Simulation summary

With BEEF-vdW on rescaled rev-vdW-DF2 geometries, we obtain for an atomic H adlayer on the Co/Si-terminated CoSi₂(110) surface (9.9 H/nm²) (remark: the same calculation in rev-vdW-DF2 missed its lab check on pure metals; metastable, as a structure with another adatom moved lies lower) a mean adsorption energy per H atom (H taken from gaseous ½ H2, negative if exothermic) of -0.16 eV. With DFT-PBEsol, we obtain for the band of the C-H stretch of CH bonded to two C and Rh (the higher in wavenumber of 2 such; 4 modes per cell) at the reacting site after the step RuCp2 → Ru(C5H5)* + C5H5* on pristine Rh(111) (computational cell 1.0 nm² in area) (remark: the product may have lower forms) a mean length of the stretching bonds of 1.095 Å. With DFT-r2SCAN, we obtain for the complex formed by an O vacancy and substitutional Ti on the Hf site in HfSiO₄ (space group No. 141) (global-minimum configuration found for each charge state) (remark: not checked against measurements) a relaxation volume (charge 0) of -9.2 Å³, a slope of the formation energy with tensile biaxial strain in the (001) plane (charge 0) of 166 meV/%, a slope of the formation energy with tensile strain under uniaxial stress along [100] (charge 0, minimum over orientations) of 69 meV/% and a slope of the formation energy with tensile strain under uniaxial stress along [100] (charge 0, maximum over orientations) of 89 meV/%. With RPBE on r²SCAN geometries, we obtain for vacancy-mediated migration of Sn in AlOs (space group No. 221) (Al-site species + V_Al pair, chemical-potential range cut off by elemental precipitation or spontaneous vacancies, stability against other compounds not imposed) (remark: the same calculation in r2SCAN missed its lab check; an upper bound; diffusion in real samples may be far faster) an activation energy of diffusion with equilibrium vacancies (Os-rich) of 5.39 eV and an activation energy of diffusion with equilibrium vacancies (Al-rich) of 6.11 eV. Calculations on Al on Hf's site next to Nb on Hf's site in monoclinic HfO2 (space group P21/c) (charge +1, spin 1/2, about C1 symmetry, nucleus: Hf with 7 O at 2.03 to 2.28 Å, 2.28 Å from the atom with the most spin) with r²SCAN on HSE06 geometries (remark: a lower, rearranged state exists) yield a net spin on the atom (in its Voronoi cell) of -0.012 electrons. With PBEsol on HSE06 geometries, we obtain for a C vacancy (charge -2; 3.7 Å into the 4H-SiC from the interface; nearest its centre are Si at 1.3 Å, Si at 1.8 Å and Si at 1.9 Å) in a stack of SiO₂-covered 4H-SiC(1-100) (remark: atoms' shifts narrowly missed their lab check; one small model of the interface) an initial-state Si 2p binding-energy shift caused by the defect (one atom 1.3 Å from the defect's centre) of -0.81 eV, an initial-state Si 2p binding-energy shift caused by the defect (one atom 1.8 Å from the defect's centre) of -1.24 eV, an initial-state Si 2p binding-energy shift caused by the defect (one atom 1.9 Å from the defect's centre, the lower in value of 2 sorts there) of -1.48 eV, an initial-state Si 2p binding-energy shift caused by the defect (one atom 1.9 Å from the defect's centre, the higher in value of 2 sorts there) of -1.29 eV, an initial-state C 1s binding-energy shift caused by the defect (mean over 2 atoms 3.0 Å from the defect's centre, the lower in value of 2 sorts there) of -0.97 eV and an initial-state C 1s binding-energy shift caused by the defect (mean over 2 atoms 3.0 Å from the defect's centre, the higher in value of 2 sorts there) of -0.54 eV. Calculations on the complex formed by interstitial K and substitutional Al on the Si site in alpha-quartz SiO₂ (charge +1, spin 1/2, about C1 symmetry, nucleus: O with 2 Si at 1.61 to 1.62 Å, 2.56 Å from the atom with the most spin) with PBEsol on HSE06 geometries (remark: HSE06, which gave the structure, may spread the hole too far) yield an isotropic ¹⁷O hyperfine coupling a of -9.01 MHz, an axial ¹⁷O hyperfine coupling b (A∥ = a + 2b) of -13.0 MHz, a quadrupole coupling eQVzz/h of ¹⁷O of -4.45 MHz and a net spin on the atom (in its Voronoi cell) of 0.079 electrons. Calculations on an O atom (bonded to 3 In and 1 Ga at 2.10 to 2.24 Å) in amorphous In-Ga-O with In:Ga = 2:1 (sample 5, generated by quenching, no defect introduced) with r²SCAN with semicore states (remark: such values missed their lab check; a learned potential made the glass) yield a quadrupole coupling C_Q of ¹⁷O of 2.65 MHz.